ZrO2 (P42/nmc), (100) surface, 9.0 Å film
functional: PBE
EA: 2.03 eV
lab value: ZrO2 (phase not stated): electron affinity 2.5 eV

GaBSb2 (11-20) (R3m, no. 160), film thickness 8.1 Å
functional: PBE
EA: 4.31 eV

Si4C (R3m, no. 160)
functional: LDA
remark: doubtful: it includes the strain energy of another functional's geometry
E_form: 0.27 eV per atom

Na2TaNbO6 (R3)
functional: PBE
cell volume per atom: 12.3 Å³ per atom

In4S5Se (C2), (100) surface, 9.7 Å film
functional: vdW-DF-cx
ionization energy: 5.95 eV

Ga2AlP3 (Imm2, no. 44)
functional: HSE06
theoretical band gap: 2.36 eV

PtAu, thin film exposing the (110) face, approximately 12 Å thick, {100} in cubic notation, with silver replacing the outermost gold
functional: PW91
work function Φ: 5.09 eV

chalcopyrite CdSnP2 (110) (I-42d, no. 122), film thickness 4.2 Å
functional: HSE06@PBE
ionization energy: 5.97 eV

Si2CGe (11-20) (P3m1, no. 156), film thickness 8.7 Å
functional: PBEsol+D3(BJ)
remark: doubtful
electronic density of states near the Fermi level (within about 0.2 eV): 0.141 states/eV per atom

SrTiO3 (R3m)
functional: PBE
lattice parameter a: 5.576 Å
c-axis lattice parameter: 6.857 Å

MnWO4 (001) (P2/c, no. 13), film thickness 5.0 Å
functional: PBEsol
magnetic moment: 0.83 Bohr magnetons per atom

ScAlO3 (R-3)
functional: LDA
Hill-averaged shear modulus GH: 105.2 GPa
polycrystalline Young's modulus (Hill): 272.8 GPa
elastic constant C11: 387.7 GPa
elastic constant C12: 184.9 GPa
elastic constant C13: 134.0 GPa
lab value: ScAlO3 (perovskite, Pnma): shear modulus 140 GPa (isotropic aggregate value)

Be4ReGa (F-43m, no. 216), neutral C in an interstitial position (C_i), 24-atom simulation cell, with respect to the elemental phases
functional: PBEsol
remark: doubtful
formation enthalpy: 1.62 eV

W2MoS5Se (Cm, no. 8)
functional: r²SCAN+D3(BJ)
theoretical band gap: 1.10 eV

WMoC (P3m1, no. 156)
functional: PBEsol
electronic density of states near the Fermi level (within about 0.2 eV): 0.466 states/eV per atom
avg. Fermi velocity vF: 6.557 10⁵ m/s
Hill-averaged shear modulus GH: 161.0 GPa
polycrystalline Young's modulus (Hill): 412.1 GPa
elastic constant C11: 526.5 GPa
elastic constant C12: 152.7 GPa

BaInBO3F2 (P-62c), neutral Ba vacancy, 48-atom cell, from the pure elements
functional: MACE-MPA-0 (machine-learned potential)
formation enthalpy: 6.44 eV

Ca4PSbO (I4mm), (100) surface, 9.1 Å film
functional: LDA
surface energy σ: 0.99 J/m2

ZrSnS4, (110) film, about 8 Å thick ({100} on the underlying cubic axes)
functional: PBE
theoretical Eg^dir: 0.962 eV

CuHFCl (R3m), sheet, 3 layers
functional: r²SCAN+D3(BJ)-ATM
remark: doubtful
work function Φ: 9.58 eV

ordered In0.2Ga0.6Al0.2As (Cm, no. 8), substitutional Cd impurity at the Ga site (Cd_Ga) (site 2 of 3), site fraction 1/9
functional: PBE
lattice parameter a: 7.173 Å
lattice parameter b: 4.142 Å
c-axis lattice parameter: 17.08 Å
mean distance between the dopant and its 4 nearest neighbours: 2.631 Å
ΔV/V (per-atom volumes): 1.093 %

CoNiRu (Imm2), (010) surface, 7.1 Å film
functional: LDA
theoretical band gap: 0.00 eV

ordered TiGe0.5Si1.5 (P2, no. 3), substitutional As impurity at the Ge site (As_Ge) (site 1 of 2), site fraction 1/6
functional: r²SCAN
lattice parameter a: 4.833 Å
lattice parameter b: 8.334 Å
c-axis lattice parameter: 4.921 Å
mean distance between the dopant and its 10 nearest neighbours: 2.713 Å
ΔV/V (per-atom volumes): -0.070 %

ZnSnBi2 (R3m, no. 160), neutral Bi-site vacancy (V_Bi) (next to 3 Sn and 1 Zn), 28-atom simulation cell, with respect to the elemental phases
functional: PET-OMat-S (machine-learned potential)
formation enthalpy: 1.12 eV

SnS2 (Fd-3m, no. 227)
functional: PET-OMat-S (machine-learned potential)
E_form: -0.38 eV per atom
lab value: SnS2 (P-3m1): formation enthalpy -167 kJ/mol (298 K)

Sn5PbC2Ge4 (C2, no. 5)
functional: PBEsol
average distance between Sn and its 4 nearest neighbours: 2.508 Å
average distance between Pb and its 4 nearest neighbours: 2.567 Å

Na6ZnSn2 (C2/m, no. 12), substitutional Sb impurity at the Sn site (Sb_Sn), 25% Sb doping
functional: r²SCAN
lattice parameter a: 9.964 Å
lattice parameter b: 5.419 Å
c-axis lattice parameter: 9.349 Å
average distance from the dopant site to its nearest neighbor: 2.619 Å
ΔV/V (per-atom volumes): -0.879 %

NbSn3S8 (P-3m1, no. 164)
functional: PBE+D3(BJ)
theoretical band gap: 0.00 eV

ordered GaTe0.5Se0.5 (R3m, no. 160), isolated sheet, 1 layer thick
functional: HSE06@PBE
remark: doubtful
EA: 3.50 eV

ScTe (P63/mmc, no. 194), substitutional Y impurity at the Sc site (Y_Sc), 25% Y doping
functional: LDA
electronic density of states near the Fermi level (within about 0.4 eV): 0.522 states/eV per atom

Na4Ta2NbBiO12 (I4/mmm, no. 139)
functional: PBE
CBM effective mass: 0.41 m_0

Sn5SiGe6 (P31m, no. 157), neutral Ge-site vacancy (V_Ge) (site 3 of 3), calculated in a cell of 36 atoms
functional: PBE
average outward breathing displacement of the defect's nearest neighbours: -0.190 Å
largest displacement of a host atom: 0.555 Å

ordered Ga0.2Al0.8P0.6As0.4 (R3m, no. 160)
functional: PBEsol
min. optical phonon freq. at Γ (imag. as negative): 55.35 1/cm